DFT results

| crystal | space group | method | total magnetic moment per atom [μB/atom] |
|---|---|---|---|
| SrTiGe3 | #194 | DFT-r2SCAN | 0.02 |
| NiAs-type CrSb | - | DFT-r2SCAN | 0.00 |
| Sr4LaFe4CrO15 | Cm | r2SCAN+U | 0.00 |
| CaLa2Ni2Pt7 | #166 | DFT-r2SCAN | 0.00 |
| Ti3WCo2 | P4/mmm | DFT-r2SCAN | 0.21 |
| La3YBi3 | #198 | r2SCAN+rVV10 | 0.38 |
| Sc2CoNi | #225 | DFT-r2SCAN | 0.27 |
| Sr3FeRhO7 | I4mm | r2SCAN+U | 0.00 |
| V2WSe2S4 | #156 | r2SCAN+rVV10 | 0.22 |
| Sc4Al3 | #191 | DFT-r2SCAN | 0.10 |
| V3Cr5 | #65 | DFT-r2SCAN | 0.24 |
| NaSnMoF6 | P-31c | r2SCAN+U | 0.33 |
| Ta3VSe8 | #166 | r2SCAN+rVV10 | 0.00 |
| NaCuPaSe3 | #63 | DFT-r2SCAN | 0.00 |
| TiWMoMn | #216 | DFT-r2SCAN | 0.18 |
| Sc2FeIn8 | #123 | DFT-r2SCAN | 0.00 |